DFT results

a Si dangling bond (backed by three O) near the interface of SiO2 on Si0.75Ge0.25(110) strained to Si, 4.3 Å into the amorphous SiO2 from interface 2, total charge 0, reaction: Si• + H2 → Si-H + H / LC-ωPBE (remark: one path at one site in one model; the same calculation in HSE06 missed its lab check) / energy at the top of the minimum-energy path relative to the unreacted neutral dangling bond and isolated H2: 0.65 eV / energy of the separated products relative to the separated reactants: 0.24 eV